DFT results

## 2H-LiNbS2
r2SCAN meta-GGA results
volumetric mass density: 4.29 g/cc
decomposition energy ΔEd (compound minus competing phases): -61 meV atom⁻¹
cohesive energy of the solid: 4.98 eV/atom